Computed values

Formula, Space group, Case, Functional, Result
LiScIrSb, F-43m, -, MS2, E_form -0.83 eV per atom
ZnHfO₃, "R3c, no. 161", -0.75% uniaxial strain along [1-100], CHGNet 0.3.0 (machine-learned potential), "strain energy per atom 0.369 meV per atom; uniaxial stress (+ tensile, − compressive) -1.385 GPa"